Simulation summary

The reaction SiH(NMe2)3 → SiH(NMe2)2* + NMe2* (dissociative adsorption) on bare, siloxane-bridged (0001) surface of α-quartz SiO₂ (in-plane supercell area of 1.44 nm²) was studied in HSE06-D3(BJ)//r²SCAN+rVV10 with a ωB97M-V cluster correction (remark: not checked against measurements; another bond may react more easily; may be largely strain), where its reaction energy (from the separated reactants to the product) equals 2.78 eV.
Within r²SCAN ΔSCF on r²SCAN+rVV10 geometries, a C atom (in C4H11HfN2; bonded to 3 H and N; one of 3 alike) of the adsorbed product of the step O-Hf(NMe2)3* → O-Hf(NMe2)(NMeCH2)* + HNMe2 (earlier: Hf(NMe2)4 binds at O-H and loses NMe2 as HNMe2) on hydroxylated m-HfO₂(-111) slab with 2.3 singly coordinated and 2.3 bridge-bonded OH groups per nm² of surface (surface coverage 0.76 nm⁻²) (remark: not checked against measurements; the product may have lower forms) is found to have a core-level C 1s binding-energy shift (relative to C bonded to 3 H and N in gaseous Hf(NMe2)4, a mean over 8 such atoms) of -0.36 eV, an initial-state part of the C 1s shift (relative to C bonded to 3 H and N in gaseous Hf(NMe2)4, a mean over 8 such atoms) of 0.75 eV and a final-state (screening) part of the C 1s shift (relative to C bonded to 3 H and N in gaseous Hf(NMe2)4, a mean over 8 such atoms) of -1.11 eV.